Computed values

formula, space group, method, result
Cs₂PtU₃O₁₂, "R-3m, rhombohedral", r²SCAN, electron mass (in the ab plane) 14 m_e
Al2S2BrCl, Cm, r2SCAN+rVV10, electron mass (along b) 0.20 m_e; electron mass (at 10° from c) 1.9 m_e; electron mass (at 10° from the normal to the bc plane) 11 m_e